Computed values

r²SCAN+rVV10 predicts that Gd5C2Cl9 [P21/c] has a net magnetization of 0.44 Bohr magnetons per atom.
r2SCAN gives Mg2MoRh3 [P4/mmm] a real dielectric function ε<sub>1</sub>(633 nm) of -8.9 and an imaginary relative permittivity (2nk) at 633 nm of 25.
r2SCAN predicts that HfCrIr<sub>2</sub> [P4/mmm, no. 123] has a Hf 5d projected DOS at the Fermi level (states/eV per Hf atom) of 0.29, a Cr 3d projected DOS at the Fermi level (states/eV per Cr atom) of 0.50 and an Ir 5d projected DOS at the Fermi level (states/eV per Ir atom) of 0.31.
HSE06 gives Hg<sub>2</sub>Mo<sub>2</sub>TeO<sub>9</sub> [P2<sub>1</sub>/c, no. 14] a calculated E<sub>g</sub> (direct) of 2.99 eV, a calculated E<sub>gap</sub> with SO coupling of 2.92 eV and a calculated lowest direct energy gap with spin–orbit effects of 2.99 eV.